{"formula": "low-cristobalite SiO2(101) with 4.9 single silanol groups per square nanometre", "case": "reaction Hf-O-H* + Sn(NMe2)4 → Hf-O-Sn(NMe2)3* + HNMe2 (next cycle's ligand exchange; following O-H* + HfCl4 → O-HfCl3* + HCl and then O-HfCl3* + H2O → O-HfCl2(OH)* + HCl and then O-HfCl2(OH)* + H2O → O-HfCl(OH)2* + HCl and then O-HfCl(OH)2* + H2O → O-Hf(OH)3* + HCl; the grafted Hf is bonded to one O and one OH of the surface), 1.63 nm² surface cell", "xc": "rev-vdW-DF2//r2SCAN+rVV10", "remark": "not checked against measurements", "pre-reaction adsorption energy, negative when bound [eV]": -1.42, "energy of the separated products relative to the separated reactants [eV]": -0.96, "E_rxn at the most stable site found (separated products vs. separated reactants) [eV]": -1.27, "energy of reaction from isolated reactants to adsorbed products, before any product desorbs [eV]": -2.03, "desorption energy of the volatile product [eV]": 1.08}
{"formula": "pristine α-Al2O3(0001)", "case": "etch step Cl2(g) → Cl (on 1 Al) + Cl (on 1 O) (Cl2 breaking its Cl-Cl bond), 1.37 nm² surface cell", "xc": "rev-vdW-DF2//r2SCAN+rVV10", "remark": "not checked against measurements", "binding energy of the reactant on the surface before reaction (negative if bound) [eV]": -0.64, "reaction energy from the separated reactants to the product [eV]": -0.77}
{"formula": "Si(111) terminated with one H per outermost Si atom", "case": "etch step (*Si)GeH3 + HCl(g) → *SiH + GeH3Cl(g) (HCl breaking the last Ge-Si back bond), 1.15 nm² surface cell", "xc": "r2SCAN+rVV10", "remark": "not checked against measurements", "binding energy of the reactant on the surface before reaction (negative if bound) [eV]": -0.14, "ΔE (separated reactants → separated products) [eV]": -0.21, "energy of reaction from the isolated reactants to the adsorbed products, without desorption [eV]": -0.34, "energy to desorb the gaseous product [eV]": 0.13}
{"formula": "AlN(10-10) facet whose top Al atoms each carry one OH and whose top N atoms each carry one H", "case": "etch step *Al + *OH + HF(g) → *Al-F + H2O(g) (HF turning OH into H2O), 0.93 nm² surface cell", "xc": "r2SCAN+rVV10", "remark": "not checked against measurements; the surface is metastable, as it has a lower form", "initial-state adsorption energy Ead (negative for binding) [eV]": -0.80, "ΔE_rxn with reactants and products at infinite separation [eV]": -0.43, "reaction energy E_rxn (separated reactants to separated products, best of the sites sampled) [eV]": -0.43, "ΔE_rxn from isolated reactants to adsorbed products (before desorption) [eV]": -0.92, "E_des of the gaseous product [eV]": 0.49}
{"formula": "adsorbate-free m-HfO2(-111)", "case": "etch step CH2F2(g) → CH2F (on 1 Hf and 1 O) + F (on 1 Hf) (CH2F2 breaking its C-F bond), 1.31 nm² surface cell", "xc": "ωB97M-V//r2SCAN+rVV10", "remark": "not checked against measurements", "binding energy of the reactant on the surface before reaction (negative if bound) [eV]": -0.88, "reaction energy from the separated reactants to the product [eV]": -2.31}
{"formula": "β-Si3N4(0001) with 6.0 NH2 and 6.0 NH per nm²", "case": "reaction N-H* + SiMe3(NMe2) → N-SiMe3* + HNMe2 (first ligand exchange), 1.50 nm² cell", "xc": "RPBE//r2SCAN+rVV10", "remark": "not checked against measurements", "pre-reaction adsorption energy, negative when bound [eV]": 0.26, "energy of the separated products relative to the separated reactants [eV]": 0.13, "energy of reaction from isolated reactants to adsorbed products, before any product desorbs [eV]": 0.31, "desorption energy of the volatile product [eV]": -0.18}
{"formula": "H-covered Ge(001)-2×1", "case": "reaction Ge2H6(g) + H* → GeH3* + GeH4(g) (exchange with a surface group; the molecule's Ge atom gives one of its own H atoms to the leaving group, and takes the surface's) at a surface Ge atom, 2.56 nm² cell", "xc": "ωB97M-V//r2SCAN+rVV10", "remark": "not checked against measurements", "pre-reaction adsorption energy, negative when bound [eV]": -0.51, "energy of the separated products relative to the separated reactants [eV]": -0.30, "energy of reaction from isolated reactants to adsorbed products, before any product desorbs [eV]": -0.59, "desorption energy of the volatile product [eV]": 0.29}
{"formula": "clean Si(001)-2×1", "case": "reaction Si2H6(g) → Si2H5* + H* (dissociative adsorption) at neighbouring atoms of two dimers in one row (bare Ge and bare Ge), 2.36 nm² cell", "xc": "r2SCAN+rVV10", "remark": "not checked against measurements", "pre-reaction adsorption energy, negative when bound [eV]": -0.62}
{"formula": "OH/4H-SiC(0001) (1 OH per surface Si site)", "case": "etch step (*C)3Si(OH) + HF(g) → (*C)2SiF(OH) + *CH (HF breaking the Si-C back bond), 0.98 nm² surface cell", "xc": "rev-vdW-DF2//r2SCAN+rVV10", "remark": "not checked against measurements; on the hexagonally stacked one of this polytype's two terraces", "initial-state adsorption energy Ead (negative for binding) [eV]": -0.50, "reaction energy from separated reactants to product [eV]": 1.50}
{"formula": "fluorinated wurtzite ZnO (10-10) surface with an F coverage of 11.9 nm⁻²", "case": "ligand transfer F* + AlCl3 → Cl* + AlFCl2, which hands Cl to a top Zn atom (originally bonded to 4 F and 1 O), 1.34 nm² surface cell", "xc": "ωB97M-V//r2SCAN+rVV10", "remark": "not checked against measurements; a ligand has nearly transferred in the adsorbed state; the surface is metastable, as it has a lower form", "binding energy of the reactant on the surface before reaction (negative if bound) [eV]": -2.16}